DFT results

rhombohedral CsGeCl₃ | optB88-vdW | lattice constant a 7.572 Å | cell length c 9.391 Å